First-principles data

We ran DFT-r2SCAN on HfMnPt2 in P4/mmm and found that its volume per atom is 16 Å3/atom.